- Sb$_{2}$S$_{3}$ (diantimony trisulfide) in P2$_{1}$/m, No. 11, free-standing 2D crystal, 2 ML: DFT (LDA) E$_{vac}$ − E$_{CBM}$ 4.21 eV
- Rb$_{2}$TeO$_{2}$F$_{4}$ in I4/m, No. 87, barium atom occupying a rubidium lattice site, site fraction 1/8: MACE-MPA-0 (machine-learned potential) ΔE$_{sub}$ -2.90 eV
- Ti$_{4}$TaMn in C2/m, No. 12: PET-OMat-S (machine-learned potential) bulk elastic modulus 140 GPa
- Pt$_{6}$Cu$_{5}$ in P1, No. 1: r2SCAN+rVV10 density of states within about 0.4 eV of the Fermi energy 0.705 states/eV per atom
- InAl$_{5}$P$_{3}$As$_{3}$ in P3m1, No. 156, tin atom occupying an aluminum lattice site (site 4 of 5), 20% Sn doping: DFT-PBEsol density of states within about 0.4 eV of the Fermi energy 0.308 states/eV per atom
- Y$_{2}$CuZnAs$_{2}$O$_{2}$ in P$\bar{4}$m2, No. 115, aluminum atom occupying a zinc lattice site, site fraction 1/4: DFT-r2SCAN cell length a 3.873 Å, cell length c 8.962 Å, average distance from the dopant site to its 8 nearest neighbors 2.624 Å, relative change in volume per atom 0.047 %
- ZrWCoSi2 in I-4m2, (100) surface, 7.5 Å film: BLYP total magnetic moment per atom 0.02 μ_B/atom
- Y$_{8}$Ge$_{5}$S in I$\bar{4}$, No. 82: DFT-r2SCAN density of states within about 0.4 eV of the Fermi energy 0.662 states/eV per atom
- Ba$_{3}$SrTaNbO$_{9}$ in P3m1, No. 156: MACE-MPA-0 (machine-learned potential) highest Gamma-point phonon wavenumber of the calculated cell 800.2 cm⁻¹
- Cs$_{2}$Ga$_{2}$As$_{2}$O in C2/m, No. 12: DFT-PBEsol polycrystalline shear modulus in the Voigt-Reuss-Hill approximation 20.19 GPa, Hill-averaged Young's modulus 49.56 GPa, ν (Hill average) 0.227, longitudinal sound velocity v$_{l}$ (polycrystalline) 3.309 km/s, polycrystalline transverse sound velocity 1.966 km/s, elastic Debye temperature θ$_{D}$ 219.0 K
- ZrIrAs in P31m, No. 157, neutral arsenic on the iridium site, supercell size: 27 atoms: DFT-r2SCAN average outward relaxation of the first-neighbor shell around the defect 0.024 Å, largest displacement magnitude among host-lattice atoms 0.384 Å
- HgZn$_{2}$S$_{3}$ in Cmc2$_{1}$, No. 36: PET-OMAD-S (machine-learned potential) E$_{f}$ -0.60 eV/atom
- Sc$_{3}$Hf$_{2}$N$_{4}$ in C2/m, No. 12: DFT-r2SCAN density of states within about 0.4 eV of the Fermi energy 0.301 states/eV per atom
- LiOH in P4/nmm, neutral O interstitial, 48-atom cell, from the pure elements: SevenNet-l3i5+D3(BJ) (machine-learned potential) defect formation enthalpy ΔH$_{f}$ 1.16 eV
- L12 Ni3Ge in Pm-3m, Ru substituting for Ge, 1 in 8: r2SCAN+rVV10 ΔE$_{sub}$ 2.16 eV
- La4Y4BiSb3 in I4mm: DFT-PBEsol E$_{f}$ -0.86 eV/atom
- PdAu$_{2}$Cu$_{2}$Zn$_{2}$ in C2/m, No. 12: PET-OMAD-S (machine-learned potential) average volume per atom 14.1 A^3/atom
- epsilon-molybdic anhydride, lutetium atom occupying a molybdenum lattice site, site fraction 1/8: rVV10 calculated HOMO-LUMO gap 0.549 eV
- Ti$_{2}$V$_{2}$CN$_{3}$ in R$\bar{3}$m, No. 166: MACE-MPA-0 (machine-learned potential) elastic tensor component C$_{44}$ 178.3 GPa, ν (Hill average) 0.264, longitudinal sound velocity v$_{l}$ (polycrystalline) 9.110 km/s, polycrystalline transverse sound velocity 5.161 km/s, elastic Debye temperature θ$_{D}$ 814.0 K
- Rh$_{3}$Sn in P6$_{3}$/mmc, No. 194, (10$\bar{1}$0)-oriented surface, 9.6 Å thick: DFT (LDA) (remark: doubtful: it includes the strain energy of another functional's geometry) specific surface energy 1.72 J m-2
- Zr3Fe2Rh in P4/mmm, (110) surface, 9.0 Å film: r2SCAN+rVV10 (remark: doubtful: it includes the strain energy of another functional's geometry) specific surface energy 2.10 J m-2
- Bi$_{2}$Si$_{3}$O$_{9}$ in P6$_{3}$/m, No. 176: DSH calculated largest gap near E$_{F}$ 6.621 eV, calculated HOMO-LUMO gap 6.621 eV
- Ti$_{12}$Ir$_{2}$CuNi in Fm$\bar{3}$, No. 202: MACE-MPA-0 (machine-learned potential) average volume per atom 15.3 A^3/atom
- LaHfSbO6 in P312, (11-20) surface, 8.1 Å film: DFT-r2SCAN calculated band gap 3.08 eV